Computed values

compound  space group  system  theory  remark  result
As2Mo  P-6m2, #187  on the lattice of CrAs2  BEEF-vdW  without LO-TO splitting  highest zone-center phonon 361 cm⁻¹
Zn2In3  P-3m1  -  LDA  -  formation energy 0.10 eV per atom
FeSi2  Fm-3m  +1.2% biaxial strain in the (001) plane  PBEsol  -  lowest optical phonon at the zone centre (negative if imaginary) 299.9 cm⁻¹
W3Ta8Mo  Immm  -  PBEsol  -  formation energy -0.08 eV per atom
Ca4O5Pb  I4, #79  on the lattice of Sr4PbO5  HSE06  -  theoretical smallest direct gap 3.994 eV
HfTiSi4  C2/m  -  SG4  -  density of states within about 0.2 eV of the Fermi level 0.511 states/eV per atom
AsNa3Sb2Sr3  P-62m, #189  -  vdW-DF2  -  theoretical band gap 0.83 eV
HfMo4Sc  F-43m, #216  at 5 GPa  r2SCAN  without LO-TO splitting  highest zone-center phonon 337 cm⁻¹
GaGeK  P6_3/mmc, #194  -  rSCAN  -  volume 28.0 Å³ per atom
Bi4P2Se3  P-3m1  -  PET-MAD-S 1.6+D3(BJ) (machine-learned potential)  without LO-TO splitting  highest zone-center phonon 255 cm⁻¹
Au4GaHf4In3  P-43m, #215  -  HSE12  -  hole mass (harmonic mean over directions) 0.472 m_e; shear modulus (Hill average) 64.96 GPa; Young's modulus (Hill average) 166.8 GPa; highest zone-centre vibration of the computed cell 185.6 cm⁻¹; energy of mixing from HfAuIn and HfAuGa in the F-43m structure 8.497 meV/atom; Poisson's ratio (Hill average) 0.283
BaSrTe2  R3m, #160  -  PBEsol  -  formation energy -1.70 eV per atom